Simulation summary

1. wurtzite ZnO, defect pair of S incorporated on the O sublattice and Ag incorporated on the Zn sublattice, energetically preferred configuration in each charge state: DD-r²SCAN (remark: not checked against measurements) relaxation volume for q = +3, EF at the VBM 26.9 Å^3, trace of the relaxation volume tensor for q = +3, EF at the CBM 34.3 Å^3, change in formation energy per unit tensile biaxial strain in the (001) plane for charge state +3 with the Fermi level at the valence band maximum -355 meV/%, strain derivative of the defect formation energy for uniaxial stress along [100] (tensile strain positive), charge state +3, EF at the VBM, minimum over defect orientations -125 meV/%, maximum strain derivative of the defect formation energy over orientations, uniaxial tension along [100], charge state +3, Fermi level at the VBM -70 meV/%
2. CoSi2 (Fm-3m), B migration by the interstitial mechanism, at rest B takes a site of Co and pushes that atom out, at the highest saddle for diffusion in three dimensions, B next to 2 Co and 3 Si, host Si displaced off the lattice sites: DFT (r2SCAN) (remark: rough, from a coarse k-mesh) V_rel 10.9 Å^3
3. 4H-SiC, defect pair of a vacant Si site and Cl incorporated on the C sublattice, energetically preferred configuration in each charge state: DD-r²SCAN (remark: the spin is unsure; not checked against measurements) relaxation volume for q = +1, EF at the VBM 7.6 Å^3, trace of the relaxation volume tensor for q = +1, EF at the CBM 8.1 Å^3, change in formation energy per unit tensile biaxial strain in the (001) plane for charge state +1 with the Fermi level at the valence band maximum -221 meV/%, strain derivative of the defect formation energy for uniaxial stress along [100] (tensile strain positive), charge state +1, EF at the VBM, minimum over defect orientations -112 meV/%, maximum strain derivative of the defect formation energy over orientations, uniaxial tension along [100], charge state +1, Fermi level at the VBM -76 meV/%
4. alpha-quartz SiO₂, defect pair of a F interstitial defect and S incorporated on the O sublattice, energetically preferred configuration in each charge state: hybrid DFT (HSE06) (remark: not checked against measurements) relaxation volume for q = -1, EF at the VBM 42.1 Å^3, trace of the relaxation volume tensor for q = -1, EF at the CBM 25.3 Å^3, change in formation energy per unit tensile biaxial strain in the (001) plane for charge state -1 with the Fermi level at the valence band maximum -161 meV/%, strain derivative of the defect formation energy for uniaxial stress along [100] (tensile strain positive), charge state -1, EF at the VBM, minimum over defect orientations -106 meV/%, maximum strain derivative of the defect formation energy over orientations, uniaxial tension along [100], charge state -1, Fermi level at the VBM -46 meV/%
5. diamond cubic Si, defect pair of a Cl interstitial defect and a substitutional S atom, energetically preferred configuration in each charge state: hybrid DFT (HSE06) defect relaxation volume for q = 0 20.4 Å^3, (dE_f/dε_∥)_min over orientations, (001) biaxial strain, tension positive, q = 0 -211 meV/%, upper bound over defect orientations of the formation energy change per unit tensile biaxial strain in the (001) plane, defect charge 0 -50 meV/%, minimum ∂E_form/∂ε over orientations, uniaxial tension along [110] with lateral relaxation, charge state 0 -158 meV/%, highest slope of formation energy vs. tensile strain among defect orientations, uniaxial stress along [110], charge 0 31 meV/%
6. hexagonal VSi₂ (P6₂22), defect pair of a vacant vanadium site and a B interstitial defect, in a hole beside the vacant site: DFT (r2SCAN) relaxation volume in a 243-site supercell 6.4 Å^3, minimum interatomic distance between the defect atom and Si 1.93 angstrom, B defect to vacant-site-center distance 2.56 angstrom, Bader charge of the B defect atom -2.65 e
7. wurtzite GaN, defect pair of Sn incorporated on the Ga sublattice and Ca incorporated on the Ga sublattice, energetically preferred configuration in each charge state: HSEsol (remark: not checked against measurements) relaxation volume for q = +1, EF at the VBM 16.9 Å^3, trace of the relaxation volume tensor for q = +1, EF at the CBM 22.8 Å^3, change in formation energy per unit tensile biaxial strain in the (001) plane for charge state +1 with the Fermi level at the valence band maximum -417 meV/%, strain derivative of the defect formation energy for uniaxial stress along [100] (tensile strain positive), charge state +1, EF at the VBM, minimum over defect orientations -143 meV/%, maximum strain derivative of the defect formation energy over orientations, uniaxial tension along [100], charge state +1, Fermi level at the VBM -137 meV/%
8. cubic ZrN (Fm3̄m), He interstitial defect, ground-state configuration, He adjacent to 4 N and 4 Zr: DFT (r2SCAN) (remark: rough, from a coarse k-mesh) V_rel 5.1 Å^3
9. anatase TiO2 (I41/amd), interstitial Br, in the lowest form on its migration path: DFT-PBEsol (remark: not checked against measurements) relaxation volume for q = -1, EF at the VBM 19.2 Å^3, trace of the relaxation volume tensor for q = -1, EF at the CBM 20.4 Å^3
10. monoclinic ZrO₂ (P2₁/c), defect pair of a vacant O site and Nb incorporated on the Zr sublattice, energetically preferred configuration in each charge state: hybrid DFT (HSE06) (remark: not checked against measurements) relaxation volume for q = -1, EF at the VBM -0.7 Å^3, trace of the relaxation volume tensor for q = -1, EF at the CBM -0.2 Å^3
11. cubic In₂O₃, defect pair of Mg incorporated on the In sublattice and Ge incorporated on the In sublattice, energetically preferred configuration in each charge state: DD-r²SCAN (remark: not checked against measurements) defect relaxation volume for q = 0 -14.8 Å^3, (dE_f/dε_∥)_min over orientations, (001) biaxial strain, tension positive, q = 0 162 meV/%, upper bound over defect orientations of the formation energy change per unit tensile biaxial strain in the (001) plane, defect charge 0 175 meV/%, minimum ∂E_form/∂ε over orientations, uniaxial tension along [110] with lateral relaxation, charge state 0 35 meV/%, highest slope of formation energy vs. tensile strain among defect orientations, uniaxial stress along [110], charge 0 85 meV/%
12. TaN (P-6m2), Br trapped at a vacancy of N, Br next to 6 Ta and 8 N: DFT (r2SCAN) (remark: rough, from a coarse k-mesh) V_rel 13.5 Å^3